{"compound": "extra Cd atom in porous OSG (SiCOH) with CH3:Si = 2:3", "system": "charge 0, mean over cells' lowest sites", "method": "r²SCAN", "remark": "this method missed its lab check; the glass is a bond-switching model", "d_NN of Cd [Å]": 3.31}